{"formula": "Rb3AgMg2Cl8", "sg": "P-3m1", "xc": "r2SCAN+rVV10", "hole mass (in the ab plane) [m_e]": 5.5}